Calculated properties

With DFT-PBEsol, we obtain for Ag₃CaGa₂ (Cmmm, No. 65) a θ_D^el of 276.8 K.
With DFT-PBEsol, we obtain for AsO₃Sc (R3m, No. 160) a θ_D^el of 388.5 K.
With DFT-PBEsol, we obtain for CrRuTa₂ (P4/mmm, No. 123) a θ_D^el of 367.1 K.
With DFT-PBEsol, we obtain for Hf2ZrAlC4 (Pmmm) a θ_D^el of 549.7 K.
Calculations on Cd₃Mg₃Se₅Te (P3m1, No. 156) with DFT-PBEsol yield a θ_D^el of 194.3 K.
Calculations on Ag₂I₄InNa (P2/m, No. 10) with DFT-PBEsol yield a θ_D^el of 126.7 K.
With DFT-PBEsol, we obtain for H₄KNaRb₂ (Cmmm, No. 65) a θ_D^el of 239.2 K.
With DFT-PBEsol, we obtain for BaPbSSe (R3m, No. 160) a θ_D^el of 212.6 K.
With DFT-PBEsol, we obtain for CuNi₂W (P4/mmm, No. 123) a θ_D^el of 400.5 K.
With PET-OMAD-S (machine-learned potential), we obtain for Al₂As₂GaSb (Imm2, No. 44) a θ_D^el of 316.5 K.
With SG4, we obtain for AsGeK (R3m, No. 160) a θ_D^el of 269.9 K.
Calculations on AuBa₂Sr (P4/mmm, No. 123) with DFT-HSE06 yield a θ_D^el of 122.7 K.